Calculated properties

Compound & Space group & Method & Cell volume per atom [Å^3/atom] \\
\hline
BiPbPd & I4mm, No. 107 & optB88-vdW & 27 \\
AsNa₆O₈P & P23, No. 195 & r2SCAN & 13 \\
PbS₃Sn₂ & P3̄m1, No. 164 & SevenNet-l3i5 (machine-learned potential) & 26 \\
C₂LaZn₃ & P6/mmm, No. 191 & PBEsol & 13 \\